r2SCAN+rVV10 run on NiAu2F12 [R-3] finished: B_0 = 29 GPa
r2SCAN meta-GGA run on Ca2PbY2O4(BO3)2 [P21/c] finished: B_0 = 119 GPa
r2SCAN meta-GGA run on YCu8 [Immm] finished: B_0 = 132 GPa
r2SCAN+U+rVV10 run on NaCrF6 [P42/mcm] finished: B_0 = 37 GPa
r2SCAN meta-GGA run on HfTi4C4N [R-3m] finished: B_0 = 262 GPa
DFT (PBEsol) run on VMoAl3Si [Pc] finished: B_0 = 153 GPa
r2SCAN+rVV10 run on Cs7Zn12InSe16 [P1] finished: B_0 = 27 GPa
DFT (PBEsol) run on Li6Sr2PbO6 [R-3] finished: B_0 = 84 GPa
r2SCAN meta-GGA run on CeZr6Sn16TcO48 [P3] finished: B_0 = 197 GPa
r2SCAN meta-GGA run on Ag24GaSi7O32 [R3] finished: B_0 = 107 GPa
r2SCAN meta-GGA run on NaTa7W6Bi2 [P4/mmm] finished: B_0 = 119 GPa
r2SCAN+rVV10 run on Mg7Hg8TcSe8S8 [R3m] finished: B_0 = 54 GPa